Task: estimate the r2SCAN+U result for SrGaUO5 (C2/c).
Answer: Ga–O nearest-neighbor distance 1.85 Å, U–O nearest-neighbor distance 2.12 Å and Sr–O nearest-neighbor distance 2.45 Å

Task: estimate the r2SCAN+rVV10 result for NH₄BeF₃ (ammonium trifluoroberyllate) (P2₁/c, no. 14).
Answer: ρ 1.76 g/cm³